First-principles data

formula; case; method; remark; energy of the atom in the sixth layer relative to the ninth layer [eV]; ΔE_seg(9→1), site H lost to the gas phase as ½ H2, negative = favourable [eV]
H-terminated Si(001)-(2×1) under +3.0% in-plane strain; neutral Bi atom on Si's site, 2.51 nm² surface cell; HSE06-D3(BJ)//r2SCAN+rVV10; "r2SCAN+rVV10 missed its lab check; its electronic state is in doubt"; -0.02; -1.26